First-principles data

r2SCAN+rVV10 run on monoclinic (P21/c) Hf0.5Zr0.5O2 with Ba on 3.12% of the cation sites and compensating vacancies on 1.56% of the O sites, clamped to the polar phase's (111) plane at +1% biaxial strain, in its own lowest orientation, one quasi-random Zr16Hf15BaO63 cell finished: effective number of nearest neighbors of Ba = 6.4, average length of bonds to Ba = 2.581 Å, effective number of nearest neighbors of Hf = 6.6, average length of bonds to Hf = 2.118 Å, effective number of nearest neighbors of Zr = 6.5, average length of bonds to Zr = 2.132 Å
r2SCAN+rVV10 run on antipolar orthorhombic (Pbca) ZrO2 with Ba on 3.12% of the cation sites and compensating vacancies on 1.56% of the O sites, clamped to the polar phase's (111) plane at -2% biaxial strain, in its own lowest orientation, one quasi-random Zr31BaO63 cell finished: effective number of nearest neighbors of Ba = 7.1, average length of bonds to Ba = 2.611 Å, effective number of nearest neighbors of Zr = 6.7, average length of bonds to Zr = 2.134 Å, effective number of nearest neighbors of O = 3.3, average length of bonds to O = 2.133 Å
r2SCAN+rVV10 run on a (001) superlattice of perovskite SrTiO3 and BaZrO3, 3 and 1 cation planes in turn, stress-free, space group Pc (remark: not checked against measurements) finished: effective number of neighbours coordinating barium = 10.6, largest deviation of Ba from its ideal lattice site = 0.18 Å, mean Ti–X distance (X = bonded atom) = 1.944 Å, shortest bond distance involving titanium = 1.868 Å, effective number of neighbours coordinating titanium = 5.4, largest deviation of Ti from its ideal lattice site = 0.22 Å
r2SCAN+rVV10 run on tetragonal (P42/nmc) ZrO2 with Ba on 9.38% of the cation sites and compensating vacancies on 4.69% of the O sites, stress-free, one quasi-random Zr29Ba3O61 cell (remark: the tetragonal cell is distorted, and is tetragonal only on average) finished: effective number of nearest neighbors of Ba = 7.3, average length of bonds to Ba = 2.608 Å, effective number of nearest neighbors of Zr = 6.6, average length of bonds to Zr = 2.150 Å, effective number of nearest neighbors of O = 3.3, average length of bonds to O = 2.157 Å
r2SCAN+rVV10 run on tetragonal (P42/nmc) HfO2 with Ba on 6.25% of the cation sites and compensating vacancies on 3.12% of the O sites, stress-free, one quasi-random Hf30Ba2O62 cell (remark: the tetragonal cell is distorted, and is tetragonal only on average) finished: effective number of nearest neighbors of Ba = 7.4, average length of bonds to Ba = 2.610 Å, effective number of nearest neighbors of Hf = 6.6, average length of bonds to Hf = 2.134 Å, effective number of nearest neighbors of O = 3.3, average length of bonds to O = 2.139 Å
r2SCAN+rVV10 run on Ba:HfO₂ in the antipolar Pbca phase, 3.12 cation% Ba, with compensating V_O on 1.56% of O sites, epitaxial constraint: polar phase (111), biaxial strain +1%, orientation of lowest energy for this phase, 1 SQS, Hf₃₁BaO₆₃ finished: effective number of nearest neighbors of Ba = 7.4, average length of bonds to Ba = 2.625 Å, effective number of nearest neighbors of Hf = 6.7, average length of bonds to Hf = 2.138 Å, effective number of nearest neighbors of O = 3.3, average length of bonds to O = 2.137 Å
r2SCAN+rVV10 run on (111) superlattice composed of the perovskites SrTiO₃ and BaTiO₃, 3 and 1 cation planes in turn, stress-free, space group Cm (remark: not checked against measurements) finished: effective number of neighbours coordinating barium = 12.0, largest deviation of Ba from its ideal lattice site = 0.05 Å, mean Ti–X distance (X = bonded atom) = 1.952 Å, shortest bond distance involving titanium = 1.891 Å, effective number of neighbours coordinating titanium = 5.8, largest deviation of Ti from its ideal lattice site = 0.11 Å
r2SCAN+rVV10 run on rutile-type TiO₂ with 1 substitutional Ba on the Ti sublattice and 2 interstitial H per 16-formula-unit cell, most stable configuration found, fully relaxed cell, P1 symmetry (remark: not checked against measurements; the rutile cell is partly reconstructed; the rutile cell can't hold a distortion that may lower it) finished: effective number of neighbours coordinating barium = 6.1, largest deviation of Ba from its ideal lattice site = 0.16 Å, largest deviation of O from its ideal lattice site = 0.56 Å, mean H–X distance (X = bonded atom) = 0.978 Å, shortest bond distance involving hydrogen = 0.976 Å, effective number of neighbours coordinating hydrogen = 1
r2SCAN+rVV10 run on Ba-site-substituted BaTiO₃ in the perovskite structure (6 Ca per 8 f.u.), single quasirandom supercell with P42mc symmetry at zero stress (remark: not checked against measurements) finished: effective number of neighbours coordinating barium = 11.0, largest deviation of Ba from its ideal lattice site = 0.03 Å, mean Ti–X distance (X = bonded atom) = 1.940 Å, shortest bond distance involving titanium = 1.830 Å, effective number of neighbours coordinating titanium = 5.5, largest deviation of Ti from its ideal lattice site = 0.19 Å
r2SCAN+rVV10 run on tetragonal (P42/nmc) Hf₀.₂₅Zr₀.₇₅O₂:Ba with Ba at a cation-site fraction of 6.25% and compensating V_O at an O-site fraction of 3.12%, fully relaxed, single Zr₂₃Hf₇Ba₂O₆₂ SQS (remark: the tetragonal cell is distorted, and is tetragonal only on average) finished: effective number of nearest neighbors of Ba = 7.7, average length of bonds to Ba = 2.628 Å, effective number of nearest neighbors of Zr = 6.6, average length of bonds to Zr = 2.146 Å, effective number of nearest neighbors of Hf = 6.4, average length of bonds to Hf = 2.132 Å
r2SCAN+rVV10 run on (111) superlattice composed of the perovskites SrTiO₃ and BaTiO₃, 2 and 2 cation planes in turn, stress-free, space group Cm (remark: not checked against measurements) finished: effective number of neighbours coordinating barium = 11.9, largest deviation of Ba from its ideal lattice site = 0.07 Å, mean Ti–X distance (X = bonded atom) = 1.955 Å, shortest bond distance involving titanium = 1.878 Å, effective number of neighbours coordinating titanium = 5.6, largest deviation of Ti from its ideal lattice site = 0.15 Å
r2SCAN+rVV10 run on Ba:Hf₀.₅Zr₀.₅O₂ in the antipolar Pbca phase, 9.38 cation% Ba, with compensating V_O on 4.69% of O sites, fully relaxed, single Zr₁₅Hf₁₄Ba₃O₆₁ SQS finished: effective number of nearest neighbors of Ba = 6.9, average length of bonds to Ba = 2.601 Å, effective number of nearest neighbors of Hf = 6.4, average length of bonds to Hf = 2.121 Å, effective number of nearest neighbors of Zr = 6.3, average length of bonds to Zr = 2.138 Å